LiO3 (Imm2)
functional: DFT-r2SCAN
principal component of the electric field gradient at the lithium site: -0.064 ×10²¹ V/m²
lithium electric field gradient (EFG) asymmetry parameter: 0.32
magnitude of C$_{Q}$(Li): 0.062 MHz
highest Li NQR frequency: 0.031 MHz

Ti$_{12}$NiGa$_{3}$ intermetallic (Pmmm)
functional: DFT-r2SCAN
principal component of the electric field gradient at the nickel site: -0.50 ×10²¹ V/m²
nickel electric field gradient (EFG) asymmetry parameter: 0.42
magnitude of C$_{Q}$(Ni): 1.96 MHz
highest Ni NQR frequency: 1.01 MHz